Simulation summary

| Crystal | Symmetry | System | Functional | Remark | Result |
|---|---|---|---|---|---|
| Cs3TaSe4 | I-42m | - | GAM | - | directionally averaged hole effective mass (harmonic mean) 2.460 m0 |
| Si₅H₁₀N₂Te₂ | C2/c, No. 15 | pressurized to 6 GPa | rVV10 | - | directionally averaged hole effective mass (harmonic mean) 0.779 m0 |
| BaZnO₂ | P3₁21, No. 152 | uniaxial [0001] strain of -1% | WC | - | directionally averaged hole effective mass (harmonic mean) 2.876 m0 |
| Na₂LiSbTe₄ | I4̄, No. 82 | - | r²SCAN | doubtful: it relaxed to a cell whose proportions differ from the given one's by over 8% | directionally averaged hole effective mass (harmonic mean) 1.331 m0 |
| FrCsMnF₅ | Pmmm, No. 47 | - | HSE06 | - | directionally averaged hole effective mass (harmonic mean) 2.640 m0; isotropic shear modulus μ (Hill approximation) 11.02 GPa; Hill-averaged Young's modulus 28.05 GPa; maximum site-projected spin moment 3.465 Bohr magnetons; Hill-averaged Poisson ratio 0.273; longitudinal wave velocity of the polycrystalline aggregate 2.779 km/s |
| C₆H₆S₆ | P2₁/c, No. 14 | - | TASK | - | directionally averaged hole effective mass (harmonic mean) 3.997 m0 |
| Sc6YGaN8 | C2 | - | rSCAN | - | directionally averaged hole effective mass (harmonic mean) 0.380 m0 |
| C₈H₁₂ | C2/c, No. 15 | pressurized to 2 GPa | GLLB-SC | doubtful | directionally averaged hole effective mass (harmonic mean) 4.544 m0 |
| 2H beta-CuCNS | - | uniaxial [11̄00] strain of -0.8% | GLLB-SC | - | directionally averaged hole effective mass (harmonic mean) 0.729 m0 |
| Li2AuTaSe2S2 | Fmm2 | on the lattice of Li2AgTaSe2S2 | LDA | - | directionally averaged hole effective mass (harmonic mean) 0.943 m0 |
| skippenite (Bi₂Se₂Te) | R3̄m, No. 166 | +4.5% (112̄0) biaxial strain, out-of-plane dimension fixed | r²SCAN+D3(BJ) | - | directionally averaged hole effective mass (harmonic mean) 0.524 m0; strain energy E_s 23.42 meV/atom; half-trace of the in-plane stress tensor (compression negative) 2.313 GPa |
| MgBAsO₅ | P3₁21, No. 152 | - | r²SCAN | doubtful | directionally averaged hole effective mass (harmonic mean) 1.822 m0 |
| ordered MgPb₂I₅.₅Br₀.₅ | Pm, No. 6 | - | LDA | - | directionally averaged hole effective mass (harmonic mean) 0.698 m0 |
| Rb₂MgBr₂Cl₂ | I4/mmm, No. 139 | at the lattice parameters of Cs₂MgBr₂Cl₂ | PBEsol | - | directionally averaged hole effective mass (harmonic mean) 2.189 m0 |
| GdY3Lu4O12 | Pm | - | HISS | - | directionally averaged hole effective mass (harmonic mean) 0.887 m0; maximum site-projected spin moment 6.921 Bohr magnetons |
| InAl5N6 | P3m1 | -2% biaxial strain in the (0001) plane | GLLB-SC | doubtful: the differences between the cells may be largely numerical noise or rounding | directionally averaged hole effective mass (harmonic mean) 0.893 m0 |